First-principles data

compound, case, functional, mean Bader net atomic charge on germanium [e], mean Bader net atomic charge on hafnium [e], mean Bader net atomic charge on zirconium [e], mean Bader net atomic charge on oxygen [e]
Hf0.5Zr0.5O2 in the antipolar Pbca structure with a cation-site Ge doping level of 6.25%, "Hf15Zr15Ge2O64 SQS supercell, one configuration, matched to the polar phase's (111) plane at +3% biaxial strain, own lowest-energy orientation", r2SCAN+rVV10, 2.46, 2.73, 2.69, -1.35